Calculations on a neutral Te monovacancy (6-fold site) in Ba2Bi2O2Te3 [#12] (27-atom cell, chemical potentials of the pure elements) with r2SCAN meta-GGA yield a formation enthalpy of 2.15 eV.
Calculations on a neutral Ti monovacancy (site 1 of 3) in Hf2Ti3Al2C3 [#160] (40-atom cell, chemical potentials of the pure elements) with r²SCAN+SOC (remark: doubtful: it includes the strain energy of another functional's geometry) yield a formation enthalpy of 6.13 eV.
With r2SCAN meta-GGA, we obtain for a neutral Ru-on-Ga antisite in RuPtGa2 [P4/mmm] (32-atom cell, from the pure elements) a formation enthalpy of 2.31 eV.
Calculations on a neutral Al vacancy in TiNiAl2 [P4/mmm] (32-atom cell, from the pure elements) with MACE-MPA-0 (machine-learned potential) yield a formation enthalpy of 2.63 eV.
With r2SCAN meta-GGA, we obtain for neutral antisite Al on the Zr sublattice (next to 8 In and 4 Zr) in Zr3In2Al [#123] (24-atom cell, chemical potentials of the pure elements) a formation enthalpy of 0.70 eV.
Calculations on a neutral Yb monovacancy in LiYbCu2P2 [#164] (24-atom cell, chemical potentials of the pure elements) with GGA-PBEsol yield a formation enthalpy of 4.50 eV.
With rVV10, we obtain for a neutral Nb monovacancy (next to 6 Se) in NbMoSSe3 [#25] (24-atom cell, chemical potentials of the pure elements) (remark: doubtful: the cell, or its vacuum, may be too small for this result) a formation enthalpy of 4.34 eV.
With MACE-MPA-0 (machine-learned potential), we obtain for neutral Li at an interstitial site in TiSn2Pt2Se10 [#156] (45-atom cell, chemical potentials of the pure elements) (remark: doubtful: it includes the strain energy of another functional's geometry) a formation enthalpy of -1.62 eV.
Calculations on a neutral Ga monovacancy (12-fold site) in ZrFeGa5 [#123] (28-atom cell, chemical potentials of the pure elements) with r2SCAN meta-GGA yield a formation enthalpy of 0.85 eV.
With GGA-PBEsol, we obtain for a neutral S monovacancy (next to 3 Cd and 1 Mg) in MgCd6ZnS8 [#111] (32-atom cell, chemical potentials of the pure elements) a formation enthalpy of 2.78 eV.
Calculations on a neutral C interstitial in TaTi3C4 [#221] (32-atom cell, chemical potentials of the pure elements) with GGA-PBEsol (remark: doubtful) yield a formation enthalpy of 3.71 eV.
Calculations on a neutral Au monovacancy in a sheet of AuCoF6 (32-atom cell, chemical potentials of the pure elements) with r2SCAN meta-GGA (remark: doubtful) yield a formation enthalpy of 3.76 eV.
Calculations on a neutral Zn-on-Cd antisite (site 1 of 2) in Cd3ZnS2Se2 [Cmm2] (32-atom cell, from the pure elements) with r2SCAN meta-GGA yield a formation enthalpy of -0.16 eV.
Calculations on a neutral Nb vacancy (site 1 of 2) in Nb2WMoSe8 [P1] (24-atom cell, from the pure elements) with r²SCAN+rVV10 yield a formation enthalpy of 5.28 eV.
Calculations on a neutral C interstitial in Zr6CO [#155] (32-atom cell, chemical potentials of the pure elements) with optB88-vdW (remark: doubtful: it includes the strain energy of another functional's geometry) yield a formation enthalpy of -1.74 eV.
Calculations on a neutral Ag monovacancy (next to 8 Ag and 4 Al) in Ag6InAl [#123] (32-atom cell, chemical potentials of the pure elements) with PET-OMat-S (machine-learned potential) yield a formation enthalpy of 0.59 eV.